Computed values

- ZrSc5P6 (C2/m, monoclinic): r2SCAN meta-GGA L* value 71, CIE a* -1, colour coordinate b* 1, C* (CIELAB color) 2
- PtBaSi (P21/c, monoclinic): r2SCAN meta-GGA L* value 70, CIE a* 2, colour coordinate b* 8, C* (CIELAB color) 9
- SnGaMg14 (P4/mmm, tetragonal): r2SCAN meta-GGA L* value 94, CIE a* 0.00, colour coordinate b* 0.00, C* (CIELAB color) 0.00
- InAg2La2 (P4/mbm, tetragonal): r2SCAN meta-GGA L* value 77, CIE a* 3, colour coordinate b* 4, C* (CIELAB color) 5
- Zn2Zr (P63/mmc, hexagonal): r2SCAN meta-GGA L* value 74, CIE a* 1, colour coordinate b* 0.00, C* (CIELAB color) 1
- Sc2Pt2Bi (P4/mbm): r2SCAN meta-GGA L* value 82, CIE a* 1, colour coordinate b* 7, C* (CIELAB color) 7
- InNi2Ba (R-3m, rhombohedral): r2SCAN meta-GGA L* value 75, CIE a* 3, colour coordinate b* -4, C* (CIELAB color) 5
- LaFeP (P4/nmm): r²SCAN+rVV10 L* value 75, CIE a* -2, colour coordinate b* 6, C* (CIELAB color) 7
- PaSiB (P-6m2): r2SCAN meta-GGA L* value 74, CIE a* 1, colour coordinate b* 0.00, C* (CIELAB color) 1
- CuLaCa2Ba (P4/mmm, tetragonal): r2SCAN meta-GGA L* value 82, CIE a* -2, colour coordinate b* 7, C* (CIELAB color) 8
- RhRuNi2 (I-4m2, tetragonal): r2SCAN meta-GGA L* value 91, CIE a* -1, colour coordinate b* 3, C* (CIELAB color) 3
- In4NiLa (Cmcm, orthorhombic): r2SCAN meta-GGA L* value 81, CIE a* 2, colour coordinate b* 1, C* (CIELAB color) 2
- ZrNiAuAl (P-6m2): r2SCAN meta-GGA L* value 75, CIE a* -3, colour coordinate b* -2, C* (CIELAB color) 4
- Zr4InSn (P4/mcc): r2SCAN meta-GGA L* value 77, CIE a* -3, colour coordinate b* 6, C* (CIELAB color) 7
- Au3Sr2 (Immm, orthorhombic): r2SCAN meta-GGA L* value 77, CIE a* 0.00, colour coordinate b* 8, C* (CIELAB color) 8
- V6ZrGe6 (P6/mmm, hexagonal): r2SCAN meta-GGA L* value 75, CIE a* 1, colour coordinate b* 3, C* (CIELAB color) 3